DFT results

Al in Fm-3m, atomic F adsorbate on the (111)-oriented surface, unreconstructed, with the B step (close-packed, with a triangular microfacet), on the vicinal (332) surface with terraces 13.1 Å wide, one F per 8.5 Å of step, with F at the step, bonded to 2 Al of the step's edge / DFT (PBEsol) (remark: not checked against measurements) / energy relative to the most stable terrace site: -0.29 eV